DFT results

formula  system  theory  remark  ⁶⁷Zn quadrupolar coupling constant C_Q [MHz]  electric field gradient asymmetry parameter
InGaZnO₄ in the amorphous phase  Zn atom (bonded to 3 O; 3.46 Å from the defect) at an O vacancy (charge +2; the missing O was bonded to 2 Ga and 1 Zn; nearest metals Ga at 2.3 Å, Zn at 2.4 Å, Ga at 2.4 Å, Ga at 3.1 Å and In at 3.5 Å)  r2SCAN  such values missed their lab check; a learned potential made the glass  50.8  0.24